Computed values

| compound | case | method | remark | adsorption energy before reaction (negative if bound) [eV] | reaction energy relative to the separated reactants [eV] |
|---|---|---|---|---|---|
| otherwise H-covered Si(110) | reaction Si3H8(g) → Si2H5* + SiH3* (dissociative adsorption) at two top atoms that surface each other across a trough (bare Si and bare Si), 1.25 nm² cell | r2SCAN+rVV10 | not checked against measurements | -0.35 | -2.51 |